Calculated properties

Cd1 Te1 (F-43m, #216), in uniaxial strain normal to (100), lateral lattice held / r²SCAN / longitudinal stiffness coefficient in the linear elastic regime 52 GPa
N1 Zr1 (Fm-3m, #225), in uniaxial strain normal to (110), lateral lattice held / r²SCAN / longitudinal stiffness coefficient in the linear elastic regime 459 GPa